First-principles data

[DFT (r2SCAN)] Sc4Al3C6 (P6_3/mmc, #194) (remark: the magnetic order is undecided): net magnetic moment = 0.00 μB/atom
[DFT (r2SCAN)] FeCo5 (Cmmm): largest atomic moment = 2.95 μB, magnetisation = 2.09 T, size of the spin polarisation at Fermi level = 56 %, lead of parallel spins over the best other order = 155 meV per magnetic atom
[DFT (r2SCAN)] NaHg2O2I (P6_222, #180): electronic permittivity by r2SCAN = 4.85
[DFT (r2SCAN)] Gd2Ni2Zn (P4/mbm, #127): largest atomic moment = 7.07 μB, magnetisation = 0.00 T, size of the spin polarisation at Fermi level = 0.00 %, lead of parallel spins over the best other order = -12 meV per magnetic atom
[HSEsol] CaHg3Cd8S12 (P1): formation energy = -0.74 eV/atom
[r2SCAN+rVV10] 2H-TaS2 (remark: the magnetic order is undecided): largest atomic moment = 0.30 μB, size of the spin polarisation at Fermi level = 52 %
[G₀W₀@r2SCAN] ScInS3 (I41md), start: r²SCAN: least direct gap by G0W0 from r2SCAN = 2.34 eV, excess of the least direct gap over the band gap by G0W0 from r2SCAN = 0.02 eV
[r2SCAN+rVV10] SrTaO2N (P4/mmm), (100) surface: surface energy = 1.60 J/m2
[DFT (r2SCAN)] CaMg3Cu (Pnma, #62): net magnetic moment = 0.00 μB/atom
[DFT (r2SCAN)] LuIn24Al7N32(001) surface (P1, #1): surface energy = 1.56 J/m2
[DFT (r2SCAN)] defect chalcopyrite ZnGa2S4, neutral vacancy on the S sublattice, S-rich: formation energy = 2.89 eV
[DFT (r2SCAN)] Cs2SnO3 (Cmcm, #63): density = 5.60 g/cm³, energy above competing phases = -51 meV/atom, cohesive energy = 3.94 eV/atom
[DFT (r2SCAN)] Sc5O2(100) surface (C2/c, #15): work function = 2.89 eV
[r2SCAN+rVV10] Cd2Zn2TeSe3 (C2), (210) surface: surface energy = 0.47 J/m2
[r2SCAN+rVV10] Pt2Se3 (R-3m): volume = 20.2 Å³/atom
[DFT (LDA)] PrSn3(111) surface (Pm-3m, #221): surface energy = 0.63 J/m2
[an optimally tuned hybrid (PBE-based, with a spin-orbit correction)] YScN2 (R-3m, #166): calculated excess of the least direct gap over the band gap, by the optimally tuned hybrid = 0.70 eV
[r2SCANh] Cu8Ge7SiO8N8 (Cm): calculated band gap = 2.18 eV
[r2SCAN+rVV10] ordered Mg0.75Zn0.25Se (P-43m, #215): electron mass in the lightest direction = 0.20 mₑ, electron mass in the heaviest direction = 0.20 mₑ, electrons' distance to the next band at their edge = 0.87 eV, electrons' least distance to the next band, among the states near their edge = 0.82 eV, distance from the electrons' edge to the other spin's = 0.00 eV, hole mass in the lightest direction = 1.13 mₑ
[r2SCAN+U] MnSO4 (Cmcm): bulk modulus = 68 GPa
[hybrid DFT (HSE06)] KAgSrNb6Cl18 (R3, #146): formation energy = -1.55 eV/atom
[DFT (r2SCAN)] YCoAl2 (Cmcm, #63): shear modulus = 52 GPa, Young's modulus = 132 GPa
[DFT (r2SCAN)] AgIrS2 (P2_1/m, #11): formation energy = -0.40 eV/atom
[NEVPT2] ZnSb2F8 (C2/m, #12), ion: Ni2+, site: Zn: energy of Ni²⁺'s ³T2 band = 0.86 eV, energy of Ni²⁺'s ³T1(F) band = 1.47 eV, energy of Ni²⁺'s ³T1(P) band = 3.16 eV